At the DFT (r2SCAN) level, TlAg3O4 (space group Fm-3m) shows a magnetic moment of 0.00 Bohr magnetons per atom.

At the DFT (PBE) level, CaSeO3 (space group P21/c) shows a ΔHf of -1.80 eV/atom.